Computed values

DFT (r2SCAN) run on amorphous multicomponent oxide with In, Ga and Zn cations in a mole ratio of 4:1:1, In atom (bonded to 6 O; 3.11 Å from the defect) at interstitial H (charge -1; as H on metal; nearest metals In at 1.8 Å, In at 2.1 Å, Zn at 3.0 Å, In at 3.1 Å and In at 3.4 Å) (remark: not checked against measurements; a learned potential made the glass; usually not the lowest form at this charge; without the cell's charged background, about 0.2 eV higher per unit of positive charge; with the core hole its sign may differ) finished: initial-state In 1s binding-energy shift (relative to its element's mean in the defect-free film) = 0.06 eV, initial-state In 1s binding-energy shift (relative to the same atom without the defect) = 0.07 eV
DFT (r2SCAN) run on amorphous In-Zn-O with In:Zn = 5:1, In atom (bonded to 4 O; 3.63 Å from the defect) at an O vacancy (charge 0; the missing O was bonded to 3 In; nearest metals In at 1.8 Å, In at 1.9 Å, In at 2.2 Å, Zn at 3.4 Å and Zn at 3.5 Å) (remark: not checked against measurements; a learned potential made the glass; it may ionize in a larger cell; includes a lasting rearrangement of the glass; with the core hole its sign may differ) finished: initial-state In 1s binding-energy shift (relative to its element's mean in the defect-free film) = 0.35 eV, initial-state In 1s binding-energy shift (relative to the same atom without the defect) = -0.01 eV